DFT results

Task: estimate the harmonic transition-state theory on optB88-vdW//rev-vdW-DF2 result for N(CH₃)₂ ligand loss, Mo((CH₃)₃CN)2(N(CH₃)₂)2* → Mo((CH₃)₃CN)2(N(CH₃)₂)* + N(CH₃)₂*, on the (321) surface of molybdenum carrying 9.0 preadsorbed NH per nm² (supercell area of 1.67 nm²) (remark: the same calculation in rev-vdW-DF2 missed its lab check on clean surfaces' barriers; the layer rearranges into a higher form than its reference, and a lower one may exist; the search may have missed a lower arrangement of the layer; any barrier to entering the layer is left out; may be too fast, as any rise to the separated fragments isn't counted).
Answer: log10 of the reaction probability per collision from the gas (300 °C, if the layer doesn't block it) 0.0

Q: What does DD-r2SCAN give for arsenic replacing zinc (AsZn) in ZnO (μ_tot(q = +2) = 1 μB, μ_tot(q = +1) = 0 μB) (remark: one charge is never the lowest (negative U))?
A: The mass-weighted displacement ΔQ between the charge states (+2/+1) is 7.32 amu^½ Å and the largest displacement of an atom between the charge states (+2/+1) is 1.20 Å.

Q: What does LC-ωPBE-D3(BJ)/SMD//B3LYP-D4 with no outer waters give for the aqueous equilibrium [Ni(C6H5N3)(H2O)5]²⁺ + C6H5N3 ⇌ [Ni(C6H5N3)2(H2O)4]²⁺ + H2O (ligand, in any protonation state: benzotriazole) (remark: the same calculation in ωB97M-V/SMD missed its lab check; the method's mean absolute error on like measurements is 10.4 log units)?
A: The log10 of the binding constant at 25 °C is 3.1.

Task: estimate the DFT-r2SCAN result for mercury replacing indium (HgIn) in InP (charge -1, atom: P with 3 In at 2.53 Å and 1 Hg at 2.54 Å, 2.5 Å from the defect).
Answer: Bader charge of P (ground state) -0.71 e and change in the Bader charge of P (from the perfect crystal) 0.11 e

Q: What does r2SCAN ΔSCF on r2SCAN+rVV10 geometries give for an N atom (in C8H20N2Si; bonded to H, C and Si) of reacted SiH2(NHtBu)2 (split into C8H20N2Si (on O and Ru) and 2 × H (on Ru)) on Ru(0001)-(2×2) with 0.25 ML of O in hcp sites (at a coverage of 0.57/nm²) (remark: not checked against measurements; other products may be lower)?
A: The core-level N 1s binding-energy shift (relative to N bonded to H, C and Si in gaseous SiH2(NHtBu)2, after adding the adsorbate-free surface's work function) is -0.73 eV, the initial-state part of the N 1s shift (relative to N bonded to H, C and Si in gaseous SiH2(NHtBu)2, after adding the adsorbate-free surface's work function) is 1.09 eV and the final-state (screening) part of the N 1s shift (relative to N bonded to H, C and Si in gaseous SiH2(NHtBu)2, after adding the adsorbate-free surface's work function) is -1.82 eV.

Task: estimate the r2SCAN with half a core hole result for an O atom (neighbours Ga at 1.89 Å (which has 5 O), In at 2.16 Å (6 O), In at 2.20 Å (6 O), In at 2.37 Å (5 O)) in amorphous indium gallium oxide with an atomic In:Ga ratio of 1:1 (no defects, quench #8, broadening = 1 eV, energy calibrated to expt. ZnO peak) (remark: not checked against measurements; a learned potential made the glass).
Answer: peak cross-section of the O K-edge absorption (1st of 2 peaks) 1.15 Mb and peak cross-section of the O K-edge absorption (2nd of 2 peaks) 1.00 Mb

Task: estimate the ωB97X-D3(BJ) result for the formation of IrO(CH₂CHCH₂)(CO)₂ and N₂ from Ir(CH₂CHCH₂)(CO)₂ and N₂O by gas-phase O-atom transfer.
Answer: Hirshfeld charge on the Ir in the first reactant 0.00 e, N-O distance (reacting bond in the second reactant) 1.18 Å, N-O Mayer bond order (reacting bond in the second reactant) 1.74 and Hirshfeld charge on the N at the reaction site in the second reactant 0.22 e

Q: What does r2SCAN+rVV10 give for a gain peak (mostly the rock of CH3 bonded to N) in the infrared difference spectrum (after less before, reacting groups only, field normal to the surface, 20 cm-1 line width) of the step SiMe3(NMe2) → SiMe3* + NMe2* on clean p(2×2)-reconstructed Ge(100) surface with asymmetric dimers (1.3 nm² surface cell) (remark: the product may have lower forms)?
A: The harmonic wavenumber is 1145 cm-1.

Q: What does RPBE//rev-vdW-DF2 give for the reaction CO2* → CO* + O* on Si-terminated tetragonal MoSi2(112) precovered with 7.3 O per nm² (1.24 nm² cell) (remark: the layer has a lower arrangement that the search missed; the surface itself rearranges; counts from the reactant's rearranged layer; the top may be too high, as its layer is in a higher form than the reactant's; may include a further rebuilding of the surface; only an estimate, as no saddle converged)?
A: The energy of the transition state less that on the clean surface, both relative to the gas is 0.67 eV.

Q: What does r2SCAN+rVV10 give for CF₄ on the unpassivated (111) face of bixbyite-phase Y₂O₃ (molecularly adsorbed at 0.52 per nm²) (remark: not checked against measurements)?
A: The adsorption energy (negative if bound) is -0.42 eV.

Task: estimate the DFT-HSE06 result for a Si dangling bond (backed by three O) with added O near the interface of nitrided SiO2 on Si(001) (5.9 Å into the amorphous SiO2 from interface 1) (remark: one site in one model; shallow levels aren't counted; a lower structure may be missing; the passivant also bonds to other atoms).
Answer: stable charge across the gap of Si -1 e

Q: What does r2SCAN with a full core hole give for an O atom (neighbours Ga at 1.83 Å (which has 4 O), Ga at 1.86 Å (4 O), Ga at 1.89 Å (4 O)) in amorphous gallium zinc oxide with an atomic Ga:Zn ratio of 2:1 (no defects, quench #2, broadening = 1 eV, energy calibrated to expt. ZnO peak) (remark: not checked against measurements; a learned potential made the glass)?
A: The peak cross-section of the O K-edge absorption (the only peak) is 1.45 Mb.

Q: What does r2SCAN+rVV10 give for HCOOH adsorbed on amorphous HfO2 with 6.7 F per nm² (coverage 0.84 per nm², intact) (remark: one small patch, and a learned potential made the glass; the surface is metastable, as it has a lower form; at best metastable, as a reacted form is lower in r2SCAN+rVV10; a bond of the surface opens)?
A: The shortest bond from adsorbate O to surface Hf is 2.23 Å, the shortest hydrogen bond (O-H···F, from the adsorbate's H to the acceptor) is 1.44 Å, the largest change in C-O bond length on adsorption is -0.069 Å, the largest change in O-H bond length on adsorption is 0.061 Å and the largest change in C-H bond length on adsorption is -0.007 Å.

Task: estimate the ωB97M-V/SMD//B3LYP-D4 result for the second transition state in the aqueous cleavage of the Sn-N bond of Sn(OH)3-NHSn(OH)3 (a cluster model of the oxidised surface of a nitride of Sn) by HF2⁻ (3 further explicit waters, etchant at 1 mol/L, a path on which the metal first binds the new group; at this point: Sn-F forms and H transfer).
Answer: Sn-N Wiberg bond order (bond to the leaving group) 0.53

Q: What does RPBE//rev-vdW-DF2 give for Rh(MeCp)(chd) adsorbed on Rh(111) precovered with 5.7 NH per nm² (1.57 nm² cell, chd: 1,3-cyclohexadiene) (remark: the same calculation in rev-vdW-DF2 missed its lab check on clean surfaces)?
A: The adsorption energy (negative if bound) is 0.28 eV.

Q: What does r2SCAN+rVV10 give for one Sc atom on free-standing monolayer 1H-WSe2 with a vacancy of one W and all its six Se neighbours (where it lands, in a periodic sheet of 74 atoms)?
A: The highest filled level relative to the vacuum (on the atom's side) is -5.04 eV and the lowest empty level relative to the vacuum (on the atom's side) is -4.69 eV.

Q: What does r2SCAN molecular dynamics give for one impact of a neutral 15 eV Ar atom on single-layer WSe₂ (0° incidence (along the surface normal), flight line 0.51 Å from Se at the top and 1.48 Å from W 1.7 Å beneath the top, slab temperature 0 K, depth = distance below the highest host atom, negative if above) (remark: one trajectory, not a mean)?
A: The depth of the projectile (at 1.3 fs) is -3.84 Å, the depth of the projectile (at 8.9 fs) is -3.19 Å, the depth of the projectile (at 16.6 fs) is -2.54 Å, the depth of the projectile (at 24.9 fs) is -1.90 Å, the depth of the projectile (at 31.3 fs) is -1.55 Å and the depth of the projectile (at 40.8 fs) is -1.42 Å.

Task: estimate the r2SCAN ΔSCF on r2SCAN+rVV10 geometries result for a C atom (in C2H6NSb; bonded to 3 H and N; one of 2 alike) of the adsorbed product of the step O-Sb(NMe2)2* + H → O-Sb(NMe2)* + HNMe2 (earlier: Sb(NMe2)3 binds at O-H and loses NMe2 as HNMe2) on α-cristobalite SiO₂(101) surface with 4.9 single silanol groups per nm² (at a coverage of 0.61/nm²) (remark: its lab check passed, but had no case like this; the product may have lower forms; less sure, as electrons probably drifted into a level that the hole pulls down).
Answer: core-level C 1s binding energy (from the vacuum level of the adsorbate-free surface, calibrated to one measured line) 290.90 eV

Q: What does HSE06-D3(BJ)//r2SCAN+rVV10 give for the reaction AlCl3(g) + NH2* → NH(AlCl2)* + HCl(g) (exchange with a surface group; the two bonds swap partners) at a surface Al atom on otherwise uncovered AlN(101̄0) (an adjacent N capped with H, A_cell = 1.23 nm²) (remark: its k-points omit Γ, so the gap may be too wide)?
A: The calculated gap of the thin slab with its surface states (before the step) is 3.99 eV, the highest occupied level of the slab (before the step, relative to vacuum) is -6.09 eV, the lowest unoccupied level of the slab (before the step, relative to vacuum) is -2.10 eV, the calculated gap of the thin slab with its surface states (after the step, with any gaseous product gone) is 4.04 eV, the highest occupied level of the slab (after the step, with any gaseous product gone, relative to vacuum) is -6.39 eV and the lowest unoccupied level of the slab (after the step, with any gaseous product gone, relative to vacuum) is -2.35 eV.

Task: estimate the r2SCAN on HSE06 geometries result for the aluminum-nitrogen pair (AlIn–NO) in cubic In₂O₃ (defect charge 0, S = 1/2, In position (6 × O, d_avg = 2.18 Å), ~C1 point symmetry).
Answer: net spin on all the Al atoms -0.01 electrons, net spin on all the In atoms 0.00 electrons, net spin on all the N atoms 0.80 electrons and net spin on all the O atoms 0.20 electrons

Q: What does DFT-HSE06 give for lithium replacing zinc (LiZn) in ZnSe (lowest-energy configuration for each charge state) (remark: not checked against measurements)?
A: The isotropic principal value of the elastic dipole (positive if it expands the crystal) (charge -1, Fermi level at the valence band top) is -0.5 eV.

Q: What does r2SCAN+rVV10 give for one Kr atom in Ga₂O₃ (amorphous) (at one cell's bottleneck, in a ring of 6 Ga and 6 O atoms, centred 1.23 Å from the nearest atom of the undisturbed glass, closest contact Kr to O 2.53 Å) (remark: not checked against measurements; a learned potential made the glass; bonds of the glass change; a lower path may be missing)?
A: The barrier to permeation (highest point of the easiest path through the glass, relative to the free gas) is 5.53 eV, the barrier to diffusion (highest point of the easiest path through the glass, relative to the lowest site) is 4.05 eV and the zero-point correction to the barrier to permeation is 0.02 eV.

Q: What does transition-state theory on PBEsol give for a single W adatom on Ir(110) (remark: the same calculation in r2SCAN+rVV10 missed its lab check on barriers)?
A: The rate per path of hopping in the second easiest direction (25 °C) is 1e-25 s⁻¹, the rate per path of hopping in the second easiest direction (100 °C) is 3e-18 s⁻¹, the rate per path of hopping in the second easiest direction (250 °C) is 9.8e-10 s⁻¹ and the rate per path of hopping in the second easiest direction (400 °C) is 5.1e-05 s⁻¹.

Q: What does r2SCAN+rVV10 give for Cu solute at the Rh(111)∥BLG coincidence-lattice interface (one solute atom per 0.81 nm², matched at 13:16 surface cells, rotated by 13.9°, graphene strained by -1.6% and -1.6%) (remark: the same calculation in r2SCAN missed its lab check; an idealized interface, with no sites tried inside the graphene; the host has moments that may be an artifact)?
A: The Rice-Wang change in the work of separation per solute atom (negative if embrittling) (solute on the Rh fracture surface) is 0.00 eV and the change in the work of separation per area (solute on the Rh fracture surface) is 0.00 J/m².